Calculations on Pt2GaSn [Pnma] with r²SCAN yield a permittivity at 633 nm (ε1) of -6.0 and a permittivity at 633 nm (ε2) of 14.

Calculations on ZnCo2ZrHf [Imm2, No. 44] with r²SCAN yield a mean spins with what they induce (Co) of 0.52 μB.

With r²SCAN, we obtain for La5Ge2Si [I4/mcm] (remark: metallic, and in good metals electrons carry most of the heat) a bulk over shear modulus of 1.96, a longitudinal sound speed of 3.75 km/s, a transverse sound speed of 2.07 km/s, a mean sound speed of 2.30 km/s, a Debye temperature of 224 K and a minimum lattice thermal conductivity of 0.47 W/(m K).

Calculations on SnV3C [Cmcm, No. 63] with r²SCAN yield a volume of 13.7 Å³/atom.

Calculations on GaTaZr [Fmmm, No. 69] with r²SCAN yield an absorption of a small sphere in water (400 to 700 nm) of 14 μm²/μm³ and an absorption of a small sphere in water (700 to 1350 nm) of 4.6 μm²/μm³.

Calculations on Rb2SF6 [Fm-3m, No. 225] with r2SCAN shifted to the HSE06 gap yield a refractive index at long wavelengths of 1.61, an electronic permittivity of 2.60, a refractive index at 589 nm of 1.64, a Abbe number of 27, an onset of direct absorption at 1 per μm of 5.20 eV and a theoretical onset above band gap of 0.11 eV.

Calculations on Ca2BaCs3H9 [P-3m1, No. 164] with r²SCAN yield a field gradient Vzz (Ba) of -2.31 ×10²¹ V/m², a field gradient's asymmetry (Ba) of 0.00, a quadrupole coupling size (Ba) of 13.2 MHz, a highest NQR line (Ba) of 6.59 MHz, a field gradient Vzz (Ca) of 0.172 ×10²¹ V/m² and a field gradient's asymmetry (Ca) of 0.00.

Calculations on Cu2GeTe3 [Imm2] with r2SCAN+rVV10 yield an interband ε2 (0.5 eV) of 12, an interband ε2 (0.75 eV) of 11, an interband ε2 (1 eV) of 11, an interband ε2 (1.25 eV) of 13, an interband ε2 (1.5 eV) of 9.5 and an interband ε2 (2 eV) of 6.4.